First-principles data

With LAK on r2SCAN geometries, we obtain for an O atom (bonded to 2 In and 1 Ga; 3.63 Å from the defect) at an O vacancy holding one H (charge +1; as H on metal; the missing O was bonded to 2 In and 2 Zn; nearest metals Zn at 1.9 Å, In at 2.0 Å, In at 2.4 Å, Zn at 2.5 Å and Zn at 3.8 Å) in InGaZnO₄ (amorphous) (remark: such values missed their lab check; a learned potential made the glass) an oxygen-17 quadrupolar coupling C_Q of 3.91 MHz.
Calculations on the gas-phase dissociation InHEt → InH + C2H5 with CCSD(T)//ωB97X-D3(BJ) (remark: not checked against measurements) yield a bond strength (BDE, 0 K) of 0.88 eV.